Simulation summary

Compound & Case & Theory & Remark & Result \\
\hline
bare (100) face of TiN & reaction [C6H6N]* + Mo(cht)(CO)3 → [C6H6N]Mo(cht)(CO)2* + CO (Mo(cht)(CO)3 = tricarbonyl(cycloheptatriene)molybdenum) at a full inhibitor layer of aniline (bound by aniline → C6H6N* + ½ H2; 4.5 per nm²), A = 1.78 nm², P = 10 Pa & transition-state theory on rev-vdW-DF2//r2SCAN+rVV10 & not checked against measurements; from a constrained structure, not a true saddle; with estimated vibrations & log10(k/s⁻¹) from the adsorbed state at 250 °C -40.7 \\
amorphous SiO2 with 4.1 OH per nm² & H2 adsorbed on a full inhibitor layer of butanoic acid (bound by nPrCOOH + OH* → C4H7O2* + H2O; 3.4 per nm²), 1.45 nm² cell, gas at 10 Pa & transition-state theory on HSE06-D3(BJ)//r2SCAN+rVV10 & r2SCAN+rVV10 missed its lab check on layers' densities and losses; one patch of a glass that a learned potential made; the slab has a lower form & log10 of the equilibrium fractional coverage by the intact molecule at 250 °C, ignoring reactions -7.2 \\